Simulation summary

crystal	symmetry	system	theory	result
ordered Sn0.5Ge0.5Te	#160	-	AMSET without the carriers' screening of phonons (r²SCAN's bands fitted to HSE06's, with spin-orbit coupling)	AMSET-predicted Seebeck coefficient α at nh = 10¹⁹ cm⁻³ and T = 900 K 111 μV K⁻¹; Fröhlich scattering rate for holes in the pristine material at 900 K 63.1 per ps; POP share of the total hole scattering rate at 900 K (pure crystal) 76 %; electrical conductivity σ computed with AMSET for 10¹⁹ cm⁻³ hole doping at 900 K 176 S/cm
NaBiTeSe	#160	temperature: 900, bands: hse06, carriers: holes, doping: 19	AMSET without the carriers' screening of phonons (r²SCAN's bands fitted to HSE06's, with spin-orbit coupling)	AMSET-predicted Seebeck coefficient α at nh = 10¹⁹ cm⁻³ and T = 900 K 583 μV K⁻¹; maximum p-type power factor at 900 K from AMSET 14.8 μW/(cm K²); doping-optimised p-type AMSET power factor along the most favourable axis at 900 K 18.1 μW/(cm K²); thermoelectric power factor (PF) anisotropy ratio, best/worst axis, with hole doping optimized for the best axis (AMSET, T = 900 K) 2.2; figure of merit zT at 900 K and optimal hole doping, using an assumed value of κl 0.95
Ag2MgGeSe4	#121	temperature: 900, bands: hse06, carriers: holes, doping: 19	AMSET without the carriers' screening of phonons (r²SCAN's bands fitted to HSE06's, with spin-orbit coupling)	AMSET-predicted Seebeck coefficient α at nh = 10¹⁹ cm⁻³ and T = 900 K 516 μV K⁻¹; maximum p-type power factor at 900 K from AMSET 12.1 μW/(cm K²); doping-optimised p-type AMSET power factor along the most favourable axis at 900 K 15.3 μW/(cm K²); thermoelectric power factor (PF) anisotropy ratio, best/worst axis, with hole doping optimized for the best axis (AMSET, T = 900 K) 2.5; figure of merit zT at 900 K and optimal hole doping, using an assumed value of κl 0.72
CuHgZnGaTe4	#82	temperature: 900, bands: hse06, carriers: holes, doping: 19	AMSET without the carriers' screening of phonons (r²SCAN's bands fitted to HSE06's, with spin-orbit coupling)	AMSET-predicted Seebeck coefficient α at nh = 10¹⁹ cm⁻³ and T = 900 K 400 μV K⁻¹; maximum p-type power factor at 900 K from AMSET 22.1 μW/(cm K²); doping-optimised p-type AMSET power factor along the most favourable axis at 900 K 22.8 μW/(cm K²); thermoelectric power factor (PF) anisotropy ratio, best/worst axis, with hole doping optimized for the best axis (AMSET, T = 900 K) 1.1; figure of merit zT at 900 K and optimal hole doping, using an assumed value of κl 1.03
Sn3As4	P-43m	temperature: 900, bands: hse06, carriers: holes, doping: 19	AMSET without the carriers' screening of phonons (r²SCAN's bands fitted to HSE06's, with spin-orbit coupling)	AMSET-predicted Seebeck coefficient α at nh = 10¹⁹ cm⁻³ and T = 900 K 542 μV K⁻¹; maximum p-type power factor at 900 K from AMSET 95.2 μW/(cm K²); doping-optimised p-type AMSET power factor along the most favourable axis at 900 K 95.2 μW/(cm K²); thermoelectric power factor (PF) anisotropy ratio, best/worst axis, with hole doping optimized for the best axis (AMSET, T = 900 K) 1.0; figure of merit zT at 900 K and optimal hole doping, using an assumed value of κl 3.23
Ge2As3P	Cm	temperature: 900, bands: hse06, carriers: holes, doping: 19	AMSET without the carriers' screening of phonons (r²SCAN's bands fitted to HSE06's, with spin-orbit coupling)	AMSET-predicted Seebeck coefficient α at nh = 10¹⁹ cm⁻³ and T = 900 K 483 μV K⁻¹; maximum p-type power factor at 900 K from AMSET 61.6 μW/(cm K²); doping-optimised p-type AMSET power factor along the most favourable axis at 900 K 76.6 μW/(cm K²); thermoelectric power factor (PF) anisotropy ratio, best/worst axis, with hole doping optimized for the best axis (AMSET, T = 900 K) 1.6; figure of merit zT at 900 K and optimal hole doping, using an assumed value of κl 2.53
ThRhSb	F-43m	temperature: 900, bands: hse06, carriers: holes, doping: 19	AMSET without the carriers' screening of phonons (r²SCAN's bands fitted to HSE06's, with spin-orbit coupling)	AMSET-predicted Seebeck coefficient α at nh = 10¹⁹ cm⁻³ and T = 900 K 495 μV K⁻¹; maximum p-type power factor at 900 K from AMSET 71.3 μW/(cm K²); doping-optimised p-type AMSET power factor along the most favourable axis at 900 K 71.3 μW/(cm K²); thermoelectric power factor (PF) anisotropy ratio, best/worst axis, with hole doping optimized for the best axis (AMSET, T = 900 K) 1.0; figure of merit zT at 900 K and optimal hole doping, using an assumed value of κl 1.96
LiMgSb	#129	temperature: 900, bands: hse06, carriers: holes, doping: 19	AMSET without the carriers' screening of phonons (r²SCAN's bands fitted to HSE06's, with spin-orbit coupling)	AMSET-predicted Seebeck coefficient α at nh = 10¹⁹ cm⁻³ and T = 900 K 484 μV K⁻¹; maximum p-type power factor at 900 K from AMSET 13.3 μW/(cm K²); doping-optimised p-type AMSET power factor along the most favourable axis at 900 K 18.2 μW/(cm K²); thermoelectric power factor (PF) anisotropy ratio, best/worst axis, with hole doping optimized for the best axis (AMSET, T = 900 K) 5.1; figure of merit zT at 900 K and optimal hole doping, using an assumed value of κl 0.72